compound  symmetry  case  method  computed bandgap energy [eV]  measured
La2Pt3RhSn4  P-4m2  under 2 GPa  GGA-PBEsol  0.0  -
bromoform (CHBr3)  P63  at 4.5 GPa  HSE06+D3  4.7  -
Cu2HgSnSe4  Amm2  -  GGA-PBEsol  0.0  Cu2HgSnSe4 (tetragonal, I-42m): band gap 0.17 eV
CaGaGeLa  Amm2  -  GGA-PBEsol  0.0  -